Simulation summary

Task: estimate the r2SCAN+rVV10 result for Co on W's site beside an adatom of H in free-standing monolayer 2H-WSe2 (remark: not checked against measurements).
Answer: binding energy (positive if they attract) (between neutral defects) 2.08 eV

Q: What does HSE06 give for Ga on In's site beside a vacancy of Se in free-standing monolayer InSe (remark: not checked against measurements)?
A: The binding energy (positive if they attract) (between neutral defects) is -0.19 eV.